compound & space group & theory & result & experiment \\
\hline
hexagonal close-packed Na & - & PET-OMAD-S (machine-learned potential) & elastic tensor component C44 2.73 GPa; Voigt-Reuss-Hill Poisson ratio ν_VRH 0.347; longitudinal sound velocity vl (polycrystalline) 3.341 km/s; polycrystalline shear wave velocity 1.618 km/s; Debye temperature from elastic constants 163.3 K & Debye temperature 159 K (hcp, calorimetric, low-temperature limit); Na (Im-3m): transverse speed of sound 1620 m/s (at 12 MHz); Na (bcc, Im-3m): Poisson's ratio 0.342, longitudinal speed of sound 3310 m/s, or 3.31 km/s \\
TiHf2C2N & P-3m1, no. 164 & SevenNet-l3i5 (machine-learned potential) & elastic tensor component C44 157.6 GPa; Voigt-Reuss-Hill Poisson ratio ν_VRH 0.239; longitudinal sound velocity vl (polycrystalline) 6.420 km/s; polycrystalline shear wave velocity 3.758 km/s; Debye temperature from elastic constants 547.6 K & - \\
CsCl-type AuLu & - & PBEsol & elastic tensor component C44 47.74 GPa; unscreened plasma energy averaged over polarisation directions 5.902 eV; direction-averaged ρλ 11.39 10⁻¹⁶ Ω m²; Voigt-Reuss-Hill Poisson ratio ν_VRH 0.327; longitudinal sound velocity vl (polycrystalline) 3.333 km/s; polycrystalline shear wave velocity 1.690 km/s & - \\
AlSrGeH & P3m1, no. 156 & PBEsol & elastic tensor component C44 43.15 GPa; maximum zone-centre phonon frequency ω_max of the modelled cell 1214 cm-1; Voigt-Reuss-Hill Poisson ratio ν_VRH 0.182; longitudinal sound velocity vl (polycrystalline) 5.114 km/s; polycrystalline shear wave velocity 3.187 km/s; Debye temperature from elastic constants 393.4 K & - \\